{"compound": "Cu₂HgS₃SiTe", "space_group": "Cm, no. 8", "system": "Cd-on-Hg substitution, 1 in 4", "method": "B1WC", "calculated largest spacing between adjacent energy levels near the Fermi level [eV]": 1.325, "calculated HOMO-LUMO energy gap ΔEHL [eV]": 1.325}
{"compound": "CNSc₄(010) surface", "space_group": "C2/m, no. 12", "system": "4.9 Å film", "method": "r2SCAN meta-GGA", "calculated E_gap [eV]": 0.00}
{"compound": "Au₂Ca₃Sr₄(010) surface", "space_group": "C2/m, no. 12", "system": "8.3 Å film", "method": "r2SCAN meta-GGA", "specific surface energy [J/m^2]": 0.47}
{"compound": "cadmium telluride (CdTe)", "space_group": "Pbca, no. 61", "system": "(001) slab, 8.0 Å film", "method": "r2SCAN+rVV10", "VBM depth below vacuum [eV]": 5.70, "measured": "CdTe (F-43m): ionisation energy 5.72 eV"}